DFT results

* AlCu(010) surface in P2$_1$/m, #11, 8.0 Å film: PBEsol DOS near E$_F$ (about ±0.2 eV) 0.327 states/eV per atom
* Mg$_5$Zr$_4$(110) surface in I4/mmm, #139, 13.9 Å film: WC DOS near E$_F$ (about ±0.2 eV) 1.227 states/eV per atom
* PdZn$_3$(100) surface in I4/mmm, #139, 7.4 Å film: optB88-vdW DOS near E$_F$ (about ±0.2 eV) 0.291 states/eV per atom
* AuAg$_4$, (001)-oriented slab, about 10 Å thick ({100} on the underlying cubic axes), with Li for the outermost Ag: PBEsol DOS near E$_F$ (about ±0.2 eV) 0.355 states/eV per atom
* Mg$_4$Co(001) surface in C2/c, #15, 11.7 Å film: HISS DOS near E$_F$ (about ±0.2 eV) 0.365 states/eV per atom, electron spin polarization in an energy window around E$_F$ 4.25 %, largest atomic spin magnetic moment 1.881 μB
* CaLaS2 in P4/mmm, (110) surface, 8.6 Å film: HISS+SOC (remark: doubtful) DOS near E$_F$ (about ±0.2 eV) 0.272 states/eV per atom
* TiRu$_2$Ge in Fm$\bar{3}$m, #225: WC (remark: doubtful) DOS near E$_F$ (about ±0.2 eV) 0.050 states/eV per atom
* TaV5W6, (001) film, about 13 Å thick ({110} on the underlying cubic axes), with Hf for the outermost V: HISS DOS near E$_F$ (about ±0.2 eV) 0.657 states/eV per atom
* Zr$_2$Co$_2$Sn(100) surface in Cmmm, #65, 3.9 Å film: rev-vdW-DF2 DOS near E$_F$ (about ±0.2 eV) 1.045 states/eV per atom
* Nb$_5$Ir$_4$Pd(101) surface in P4/mmm, #123, 11.2 Å film: SOGGA DOS near E$_F$ (about ±0.2 eV) 0.852 states/eV per atom
* YScFe2CGe2 in Cm, (010) surface, 7.7 Å film: HSE03 DOS near E$_F$ (about ±0.2 eV) 0.380 states/eV per atom, electron spin polarization in an energy window around E$_F$ 23.56 %, largest atomic spin magnetic moment 2.226 μB
* IrRh$_2$NiAl$_4$(10$\bar{1}$0) surface in R$\bar{3}$m, #166, 4.8 Å film: r2SCAN DOS near E$_F$ (about ±0.2 eV) 0.473 states/eV per atom
* TaSiTe in P4/nmm: MS-PBEl DOS near E$_F$ (about ±0.2 eV) 0.431 states/eV per atom
* TaSn2 in P6422, (0001) surface, 7.4 Å film: r2SCAN-L DOS near E$_F$ (about ±0.2 eV) 1.124 states/eV per atom
* RuNiCuAl2 in I4mm, (110) surface, 8.4 Å film: TM DOS near E$_F$ (about ±0.2 eV) 0.548 states/eV per atom
* PrRuGe in P4/nmm, (100) surface, 4.2 Å film: PBEsol+SOC DOS near E$_F$ (about ±0.2 eV) 2.727 states/eV per atom, largest atomic spin magnetic moment 1.810 μB, magnitude of the largest atomic orbital magnetic moment 1.426 μB